Calculated properties

| Formula | Symmetry | Functional | Enthalpy of formation [eV/atom] |
|---|---|---|---|
| CoRh₂ | Pnma | DFT-r2SCAN | 0.04 |
| AlCrO₄F | P4₁22 | r2SCAN+rVV10 | -2.50 |
| Gd₃InO₆ | R3̄ | DFT-r2SCAN | -3.25 |
| VRu₂B | P2₁/m | DFT-r2SCAN | -0.32 |